Calculated properties

HSE06 run on SiO₂ on strained Si₀.₇₅Ge₀.₂₅(110), lattice-matched in-plane to Si, Si dangling bond (backed by three Si, a centre of the Pb family) with P in place of the Si near the interface, 0.8 Å from interface 2 on the Si₀.₇₅Ge₀.₂₅ side (remark: one site in one model; shallow levels aren't counted) finished: stable charge across the gap of Si0.75Ge0.25 = 0.00 e